orthorhombic In5Ag (010) surface (space group Cmmm), 13.1 Å film by r2SCAN → work function 4.25 eV
rhombohedral Ni2PtSi4 (11-20) surface (space group R-3m), 5.5 Å film by LDA → work function 5.01 eV
orthorhombic FeSc3C4 (100) surface (space group Immm), 5.0 Å film by r2SCAN+rVV10 → work function 3.75 eV
rhombohedral NiPtF2 (11-20) surface (space group R-3m), 8.4 Å film by PBEsol → work function 5.01 eV
rhombohedral Cu2PtSc4Mg (10-10) surface (space group R-3m), 5.4 Å film by PBEsol → work function 3.39 eV
BaNi2Si (space group P63/mmc), (11-20) surface, 10.0 Å film by r2SCAN → work function 2.70 eV
Ce2Pd2Cd (space group P4/mbm), (100) surface, 7.7 Å film by PBEsol → work function 2.85 eV
Ga2CaSr, (010) thin film, about 8 Å thick (on the ordered crystal's own axes), with Ba for the outermost Ca by HSE06 (remark: doubtful: this k-mesh is coarse for a metal) → work function 2.38 eV
monoclinic InCu2SeS2 (010) surface (space group Cc), 11.6 Å film by PBEsol → work function 5.48 eV
D022 VPd3 (space group I4/mmm), (100) surface, 3.8 Å film by PBEsol+SOC (remark: not the ground state) → work function 4.97 eV
tetragonal Pt2TaMg (110) surface (space group P4/mmm), 8.1 Å film by r2SCAN → work function 4.55 eV
hexagonal Zn3CuNb2 (10-10) surface (space group P63/mmc), 8.7 Å film by PBEsol → work function 3.92 eV
rhombohedral Rh4Ru (10-11) surface (space group R-3m), 6.9 Å film by r2SCAN → work function 4.75 eV
Fe4Ge (space group I4/m), (110) surface, 13.1 Å film by PBEsol → work function 4.42 eV
monoclinic In2Ag2Au3 (100) surface (space group C2/m), 9.2 Å film by r2SCAN → work function 4.49 eV
IrPt2B2 (space group C2/m), (100) surface, 12.1 Å film by HSE06 → work function 5.27 eV
CoPt2Ni, (100) film, about 9 Å thick ({110} on the underlying tetragonal axes) by HISS → work function 4.77 eV
orthorhombic NbTe3 (space group Cmcm), two-dimensional (2D) nanosheet, 2 layers by LDA → work function 5.11 eV
Ni2Co, (0001) thin film, about 12 Å thick ({111} on the underlying cubic axes), with Pt for the outermost Ni by PBEsol+SOC → work function 5.32 eV
orthorhombic InCa2 (010) surface (space group Pnma), 8.0 Å film by rev-vdW-DF2 → work function 3.33 eV
3C-silver (311) surface, 12.2 Å film by r2SCAN+rVV10 → work function 4.26 eV [observed: Ag (fcc, Fm-3m): work function 4.3 eV]
Co3Nb, (0001) thin film, about 14 Å thick, with Ir for the outermost Co by LDA → work function 5.21 eV
monoclinic TiHf2N2 (001) surface (space group C2/m), 22.5 Å film by WC → work function 2.34 eV
monoclinic AgMoZr6 (100) surface (space group C2/m), 9.3 Å film by r2SCAN → work function 3.88 eV
orthorhombic plutonium monosilicide (001) surface (space group Pnma), 5.6 Å film by PBEsol+SOC → work function 3.46 eV
ScVSb, (001) film, about 13 Å thick (on the ordered crystal's own axes), with Zr for the outermost Sc by AM05 → work function 3.64 eV
tetragonal NiCoMo2 (100) surface (space group I4/mmm), 3.7 Å film by PBEsol → work function 4.47 eV
tetragonal CdZr (101) surface (space group P4/nmm), 8.7 Å film by LDA → work function 3.94 eV
Ag2AuMg3, (101) thin film, about 9 Å thick ({310} on the underlying cubic axes), with Cd for the outermost Ag by TM → work function 3.70 eV
tetragonal In2ZnPd3 (110) surface (space group P4/mmm), 11.2 Å film by r2SCAN+SOC → work function 4.60 eV
trigonal AgRh2Sr6 (11-20) surface (space group P-31m), 14.7 Å film by BEEF-vdW → work function 2.61 eV
cubic MoNb2Ti (110) surface (space group Fm-3m), 11.3 Å film by SG4 → work function 4.45 eV